* AgO5PTc (space group Pna2_1, no. 33): r2SCAN meta-GGA net spin moment 0.4 μ_B/atom
* BLu3MoO9 (space group P6_3, no. 173): r2SCAN meta-GGA net spin moment 0.0 μ_B/atom
* AlAsSc4 (space group I422, no. 97): r2SCAN meta-GGA net spin moment 0.0 μ_B/atom
* Mn7Cl12 (space group P1): r2SCAN meta-GGA net spin moment 0.3 μ_B/atom
* Ba2O9Ti2Zr3 (space group P4/mmm, no. 123): r2SCAN meta-GGA net spin moment 0.0 μ_B/atom
* CsIrS2 (space group P6_3/mmc, no. 194): r2SCAN meta-GGA net spin moment 0.0 μ_B/atom
* Ga2Pt5Si (space group Pbam, no. 55): DFT (PBE) net spin moment 0.0 μ_B/atom
* Cu2Mn4SnTi (space group I4/mmm, no. 139): r2SCAN+rVV10 net spin moment 1.6 μ_B/atom
* BCY (space group Cmcm, no. 63): DFT (PBE) net spin moment 0.0 μ_B/atom
* P2S6Zr (space group R3, no. 146): r2SCAN meta-GGA net spin moment 0.0 μ_B/atom
* As2S6SnTl2 (space group P-3, no. 147): rev-vdW-DF2 net spin moment 0.0 μ_B/atom
* iron(II) titanate (FeTiO3) (space group C2/c, no. 15): r2SCAN+U net spin moment 0.0 μ_B/atom
* Co2CuNaO4 (space group P-3m1, no. 164): r2SCANh net spin moment 0.0 μ_B/atom
* Ba3Cd2O3S2 (space group R3m, no. 160): r2SCAN meta-GGA net spin moment 0.0 μ_B/atom
* RuOI2 (space group Immm): r2SCAN+rVV10 net spin moment 0.0 μ_B/atom
* B5TaZr (space group C2/m, no. 12): r2SCAN meta-GGA net spin moment 0.0 μ_B/atom